First-principles data

## SrCd in Pm-3m, Ba substituting for Sr, 1 in 16
optB88-vdW results
density of states within about 0.4 eV of the Fermi energy: 0.733 states/eV per atom